Calculated properties

Formula & Case & Functional & Remark & Result \\
\hline
the gas-phase reaction AlH(N(CH3)2)2 → Al(N(CH3)2)2 + H & - & PBE0-D3(BJ) & not checked against measurements & reaction enthalpy at 298 K 345.1 kJ/mol; ΔS at 298 K and 1 bar 117 J/(mol K) \\
the gas-phase reaction MoOF2 → MoF2 + O & - & rev-vdW-DF2//PBE0-D3(BJ) & not checked against measurements & reaction enthalpy at 298 K 731.0 kJ/mol \\
the gas-phase reaction Si2H6 + HF → SiH2(SiH3)F + H2 & - & PBE0-D3(BJ) & - & reaction enthalpy at 298 K -93.2 kJ/mol; reaction entropy change at 298 K, 1 bar -7 J/(mol K) \\
the gas-phase reaction Bi(NEtMe)3 → Bi(NHMe)(NEtMe)2 + C2H4 & - & r2SCAN-D4//PBE0-D3(BJ) & not checked against measurements & reaction enthalpy at 298 K 86.4 kJ/mol \\
gas-phase ligand exchange between Ga(CH$_{3}$)$_{3}$ and SiH$_{2}$Cl$_{2}$ to form GaH(CH$_{3}$)$_{2}$ and SiHCl$_{2}$CH$_{3}$ & - & r2SCAN-D4//ωB97X-D3(BJ) & not checked against measurements & enthalpy of reaction at 298 K -28.2 kJ/mol \\
gas-phase reaction SbBr3 + H2O → SbBr2(OH) + HBr & - & ωB97M-V//PBE0-D3(BJ) & not checked against measurements & reaction enthalpy at 298 K 48.4 kJ/mol; Gibbs free energy change of the reaction at 298 K and 1 bar 46 kJ/mol; Gibbs free energy change of the reaction at 500 K and 1 bar 43 kJ/mol; Gibbs free energy change of the reaction at 700 K and 1 bar 39 kJ/mol \\
gas-phase silylation reaction Hf(CH$_{3}$O)$_{4}$ + Si$_{2}$H$_{6}$ → Hf(CH$_{3}$O)$_{3}$(SiH$_{3}$) + SiH$_{3}$OCH$_{3}$ & - & PW6B95-D3(BJ)//ωB97X-D3(BJ) & not checked against measurements & enthalpy of reaction at 298 K 69.6 kJ/mol \\
gas-phase ligand exchange between NiCl$_{2}$ and AlH$_{3}$ to form NiHCl and AlH$_{2}$Cl & - & ωB97M-V//ωB97X-D3(BJ) & not checked against measurements & enthalpy of reaction at 298 K -21.5 kJ/mol; molar Gibbs energy change on reaction at 100 °C and a pressure of 1 bar -33.0 kJ/mol; molar Gibbs energy change on reaction at 200 °C and a pressure of 1 bar -36.7 kJ/mol; molar Gibbs energy change on reaction at 300 °C and a pressure of 1 bar -40.4 kJ/mol; molar Gibbs energy change on reaction at 400 °C and a pressure of 1 bar -44.2 kJ/mol \\
the gas-phase reaction Ta(NtBu)Et3 → Ta(NtBu)HEt2 + C2H4 & - & CCSD(T)//PBE0-D3(BJ) & not checked against measurements & reaction enthalpy at 298 K 117.5 kJ/mol \\
gas-phase reaction Al(CH3CH(CH2)CH3)2Cl → Al(CH3CH(CH2)CH3)(CH3CHCH2)Cl + CH3 & - & ωB97M(2)//PBE0-D3(BJ) & not checked against measurements & reaction enthalpy at 298 K 333.6 kJ/mol \\
the gas-phase silylation Cu(iPr-amd) + Si2H6 → Cu(SiH3) + SiH3N(C(CH3)(NCH(CH3)2))(CH(CH3)2) & iPr-amd: N,N'-diisopropylacetamidinate & PBE0-D3(BJ)//ωB97X-D3(BJ) & not checked against measurements & enthalpy of reaction at 298 K -50.0 kJ/mol \\
gas-phase reaction Ga(NMe2)3 + H2S → Ga(NMe2)2(SH) + HNMe2 & - & ωB97M-V//PBE0-D3(BJ) & not checked against measurements & reaction enthalpy at 298 K -55.5 kJ/mol; Gibbs free energy change of the reaction at 298 K and 1 bar -66 kJ/mol; Gibbs free energy change of the reaction at 500 K and 1 bar -74 kJ/mol; Gibbs free energy change of the reaction at 700 K and 1 bar -82 kJ/mol \\
gas-phase reaction RuH2(PF3)4 → Ru(PF3)4 + H2 & - & RPBE//PBE0-D3(BJ) & not checked against measurements & reaction enthalpy at 298 K 113.7 kJ/mol \\
formation of RhH(SiH$_{3}$)Cl(CO)$_{2}$ from RhCl(CO)$_{2}$ and SiH$_{4}$ by gas-phase oxidative addition & - & PBE0-D3(BJ)//ωB97X-D3(BJ) & the same calculation in ωB97M-V missed its lab check on transition metals' reaction enthalpies & enthalpy of reaction at 298 K -79.0 kJ/mol \\
protonolysis reaction RhCl(CO)2 + (CH3)2NNH2 → Rh(CH3N(CH3)NH)(CO)2 + HCl in the gas phase & - & r2SCAN-D4//ωB97X-D3(BJ) & the same calculation in ωB97M-V missed its lab check on transition metals' reaction enthalpies & enthalpy of reaction at 298 K -28.4 kJ/mol \\
gas-phase reaction RuCp(dmpd) + H2 → Ru(dmpd)H + CpH & dmpd: 2,4-dimethylpentadienyl & PBE0-D3(BJ) & not checked against measurements & reaction enthalpy at 298 K 286.2 kJ/mol; reaction entropy change at 298 K, 1 bar 71 J/(mol K) \\
the gas-phase reaction TiCl3(OiPr) → TiHCl3 + Me2CO & - & PBE0-D3(BJ) & not checked against measurements & reaction enthalpy at 298 K 248.7 kJ/mol; reaction entropy change at 298 K, 1 bar 173 J/(mol K) \\
the gas-phase reaction Sb(OEt)3 + H2O → Sb(OH)(OEt)2 + EtOH & - & CCSD(T)//PBE0-D3(BJ) & not checked against measurements & reaction enthalpy at 298 K 6.1 kJ/mol \\
gas-phase oxidative addition Ru(cymene) + SiH4 → RuH(cymene)(SiH3) & cymene: p-cymene & r2SCAN-D4//ωB97X-D3(BJ) (ωB97X-V for some structures) & the same calculation in ωB97M-V missed its lab check on transition metals' reaction enthalpies & enthalpy of reaction at 298 K -261.0 kJ/mol \\
Zn(CH$_{2}$)(CH$_{3}$) + H$_{2}$O abstraction channel of the gas-phase Zn(CH$_{3}$)$_{2}$ + OH reaction & - & CCSD(T)//ωB97X-D3(BJ) & - & enthalpy of reaction at 298 K -75.3 kJ/mol \\
the gas-phase reaction SiI3N(C(CH3)(NCH3))(CH3) → SiIN(C(CH3)(NCH3))(CH3) + I2 & - & PBE0-D3(BJ) & not checked against measurements & reaction enthalpy at 298 K 253.2 kJ/mol; ΔS at 298 K and 1 bar 189 J/(mol K) \\
the gas-phase reaction Al(C2H5)2(dmap) → Al(C2H5)2 + dmap & dmap: 1-dimethylamino-2-propoxide & r2SCAN+rVV10//PBE0-D3(BJ) & not checked against measurements & reaction enthalpy at 298 K 531.8 kJ/mol \\
formation of RuH(CH$_{2}$CHCHCH$_{2}$)(SiH$_{3}$)(CO)$_{2}$ from Ru(CH$_{2}$CHCHCH$_{2}$)(CO)$_{2}$ and SiH$_{4}$ by gas-phase oxidative addition & - & r2SCAN-D4//ωB97X-D3(BJ) & the same calculation in ωB97M-V missed its lab check on transition metals' reaction enthalpies; the bond is only partly broken in the product & enthalpy of reaction at 298 K -106.1 kJ/mol \\
the gas-phase reaction Cu(hfac)(vtms) + NH3 → Cu(NH2)(vtms) + Hhfac & hfac: hexafluoroacetylacetonato, vtms: vinyltrimethylsilane & ωB97M-V//PBE0-D3(BJ) & not checked against measurements & reaction enthalpy at 298 K 151.3 kJ/mol; Gibbs free energy change of the reaction at 298 K and 1 bar 136 kJ/mol; Gibbs free energy change of the reaction at 500 K and 1 bar 124 kJ/mol; Gibbs free energy change of the reaction at 700 K and 1 bar 110 kJ/mol \\
gas-phase reaction AlH2(CH3) → Al(CH3) + H2 & - & optB88-vdW//PBE0-D3(BJ) & the same calculation in ωB97M-V missed its lab check & reaction enthalpy at 298 K 105.7 kJ/mol \\
gas-phase reaction NbI3 → NbI2 + I & - & ωB97M-V//PBE0-D3(BJ) in PySCF & not checked against measurements & reaction enthalpy at 298 K 266.9 kJ/mol \\
the gas-phase reaction GeCl3(OiPr) → GeCl3(OH) + propene & - & ωB97M-V//PBE0-D3(BJ) & not checked against measurements & reaction enthalpy at 298 K 67.6 kJ/mol; Gibbs free energy change of the reaction at 298 K and 1 bar 12 kJ/mol; Gibbs free energy change of the reaction at 500 K and 1 bar -28 kJ/mol; Gibbs free energy change of the reaction at 700 K and 1 bar -68 kJ/mol \\
gas-phase reaction Si(CH3)3(NHSi(CH3)3) + Si(O)(OSiH3)2 → Si(CH3)3(NHSi(OSiH3)2(OSi(CH3)3)) & second reactant: a molecular model of a silanone, which is an Si=O; surface modeled: silica & ωB97M-V//ωB97X-D3(BJ) & not checked against measurements & enthalpy of reaction at 298 K -338.8 kJ/mol; molar Gibbs energy change on reaction at 100 °C and a pressure of 1 bar -266.7 kJ/mol; molar Gibbs energy change on reaction at 200 °C and a pressure of 1 bar -246.5 kJ/mol; molar Gibbs energy change on reaction at 300 °C and a pressure of 1 bar -226.4 kJ/mol; molar Gibbs energy change on reaction at 400 °C and a pressure of 1 bar -206.2 kJ/mol \\
the gas-phase reaction WHBr5 → WBr4 + HBr & - & CCSD(T)//PBE0-D3(BJ) & not checked against measurements & reaction enthalpy at 298 K -18.8 kJ/mol \\
gas-phase reaction VI4 + H2O → VI3(OH) + HI & - & r2SCAN-D4//PBE0-D3(BJ) & not checked against measurements & reaction enthalpy at 298 K 11.2 kJ/mol \\
gas-phase reaction MoOI3 → MoI3 + O & - & r2SCAN-D4//PBE0-D3(BJ) & not checked against measurements & reaction enthalpy at 298 K 621.7 kJ/mol \\
the gas-phase reaction InMe2(OiPr) + NH3 → InMe(NH2)(OiPr) + CH4 & - & ωB97M(2)//PBE0-D3(BJ) & not checked against measurements & reaction enthalpy at 298 K -32.7 kJ/mol \\